Calculated properties

Within rev-vdW-DF2, CaCdOTe (Cmcm) is found to have a density of 5.420 g/cm³, an average nearest-neighbor distance of 2.476 Å, a length of lattice vector a of 4.068 Å, a length of lattice vector b of 14.21 Å, a length of lattice vector c of 6.276 Å and a mean distance d_avg of the 4 nearest atoms from the Ca site of 2.800 Å.
Ge4S2SeTe (Pmmm) was studied in r2SCAN meta-GGA, where its volume per atom equals 22.1 Å³ per atom.
Nb5C6 (P6_3/mcm) was studied in PET-OMat-S (machine-learned potential), where its formation energy per atom equals -0.10 eV per atom.
Within PBE+D3+SOC, InGaAs2 (R-3m) is found to have a calculated VBM–CBM gap of 0.00 eV. As measured, Ga0.5In0.5As (alloy) has a band gap of 0.8 eV (polycrystal, 100 K, direct, n = 5e16 to 2.5e18 cm-3, photoconductivity).
Within PBE+U, LaMnTeO6 (Cc) is found to have a largest atomic spin magnetic moment of 3.860 Bohr magnetons.
Within PET-OMAD-S (machine-learned potential), MgAgInSn (F-43m) is found to have an elastic stiffness c11 of 44.40 GPa, an elastic stiffness c12 of 62.09 GPa and an elastic stiffness c44 of 7.50 GPa.
Within EAM (force field), NiAl5 (C2/m) is found to have a lowest zone-centre optic mode frequency (negative when imaginary) of 118.6 cm-1.
Na3Cl2I (P-3m1) (+2.4% biaxial strain in the (0001) plane) was studied in GGA-PBE, where its calculated direct band gap equals 3.091 eV.
Within rigid-ion Morse (force field), MgZnO2 (Pmn2_1) (-3% uniaxial strain along [010], other dimensions held) (remark: without LO-TO splitting) is found to have a highest optical phonon frequency at Γ of 677 cm-1.
Within r2SCAN meta-GGA, YF3 (Fm-3m) is found to have a formation energy per atom of -4.22 eV per atom. Experiment gives YF3 (orthorhombic, Pnma) a formation enthalpy of -410.7 kcal/mol, or -4.452 eV/atom (298 K).
Ca3O2Se (I4/mmm) was studied in vdW-DF-cx, where its formation energy per atom equals -2.61 eV per atom.
Within rVV10, lead bromide (PbBr2) (R-3m) (remark: without LO-TO splitting) is found to have a highest optical phonon frequency at Γ of 123 cm-1.